vdW-DF-cx gives C14 Laves phase Li<sub>2</sub>Ca [P6<sub>3</sub>/mmc, No. 194] a density of 1.08 g/cm³, an energy above competing phases of -19 meV/atom and a states at Fermi level of 0.68 per eV per atom. r2SCAN meta-GGA predicts that Sc<sub>2</sub>RhAl [P4/mmm, No. 123] has a density of 5.08 g/cm³, an energy above competing phases of 30 meV/atom, a cohesive energy of 5.04 eV/atom and a states at Fermi level of 0.55 per eV per atom. r2SCAN meta-GGA gives RuTaO4 [C2/m] a density of 8.53 g/cm³, an energy above competing phases of 107 meV/atom, a cohesive energy of 6.41 eV/atom and a states at Fermi level of 0.14 per eV per atom. r2SCAN+U gives SrMn<sub>2</sub>F<sub>6</sub> [P-31m, No. 162] a density of 3.76 g/cm³ and an energy above competing phases of 37 meV/atom.